First-principles data

DFT (PBE) run on Ba2Ag2CSe (P-6m2), at 1.5 GPa finished: calculated band gap = 0.00 eV
HSE06 hybrid DFT run on titanium orthosilicate (P-6m2) finished: calculated band gap = 5.59 eV
DFT (PBE) run on V3WO8 (P1) finished: calculated band gap = 0.00 eV
TPSS run on SrNb2C2 (P2/m), -1% biaxial strain in the (010) plane finished: calculated band gap = 0.00 eV
r2SCAN meta-GGA run on Al2AsSb (Cm), Cm order with 61% unlike pairs finished: calculated band gap = 1.32 eV
PBE0@PBE run on YAl3B2N6 (Cm) finished: calculated band gap = 3.02 eV
r2SCAN meta-GGA run on ordered Mg0.5Zn0.5SnO3 (R3), at 6 GPa finished: calculated band gap = 2.78 eV
RPBE run on Mg2CdHgTe4 (Cm), +0.75% biaxial strain in the (001) plane finished: calculated band gap = 1.00 eV
HSE06 hybrid DFT run on germanium finished: calculated band gap = 0.27 eV
DFT (PBEsol) run on Mo6TlS8 (R-3) finished: calculated band gap = 0.00 eV [experimental value: band gap 0 eV (Mo6PbS8 type, a metal, no gap)]
HSE06@PBE run on CdTeMoO6, sheet finished: calculated band gap = 4.65 eV
HSE06@PBE run on ordered In0.125Ga0.75Al0.125N (P-42m), +2.4% biaxial strain in the (001) plane finished: calculated band gap = 2.33 eV